DFT results

We ran DFT-r2SCAN on CaIrO6Si (space group P-31c) and found that its pressure coefficient of the band gap dE_g/dP is -4.3 meV/GPa, its calculated derivative of the band gap with respect to ln V is 0.51 eV, its calculated V(∂E_g^dir/∂V) is -0.01 eV, its d ln M/d ln V is 0.06 and its hydrostatic bulk modulus is 118 GPa.
When Cl8Na2ReTl (space group P2/m) is calculated with r²SCAN+rVV10, the hole effective mass along [101] is 0.15 m0 and the hole effective mass along the b axis is 0.27 m0.
When As2H2Hg3O8 (space group C2/c) is calculated with r²SCAN+rVV10, the modulus of rigidity (G) is 20.2 GPa, the E-modulus is 53.5 GPa, the Poisson's ratio ν is 0.33, the ρ is 7.35 g/cm³, the hydrostatic bulk modulus is 39.7 GPa and the universal anisotropy is 3.0.
We ran r²SCAN+U on CrO7P2Tl (space group P21/c) and found that its ⟨V_Bader⟩(Tl) is 29.1 Å^3, its ⟨V_Bader⟩(Cr) is 7.7 Å^3, its ⟨V_Bader⟩(P) is 2.8 Å^3 and its ⟨V_Bader⟩(O) is 14.8 Å^3.
We ran r²SCAN+rVV10 on GeRb4Se6W (space group P1) and found that its enthalpy of formation is -0.97 eV per atom.
When skutterudite As12Os4Pr is calculated with DFT-r2SCAN, the reflectivity for light of wavelength 450 nm is 46 %, the reflectivity for light of wavelength 550 nm is 44 %, the reflectivity for light of wavelength 633 nm is 44 % and the reflectivity for light of wavelength 650 nm is 44 %.
When CrSe2 (space group R3m) is calculated with DFT-r2SCAN, the mean Cr spin magnetic moment including the spin polarization it induces is 1.64 μB.
We ran DFT-r2SCAN on AgHf3K3S8 (space group R-3m) and found that its minimum hafnium–sulfur bond distance d_min is 2.54 Å, its minimum silver–sulfur bond distance d_min is 2.74 Å and its minimum potassium–sulfur bond distance d_min is 3.11 Å.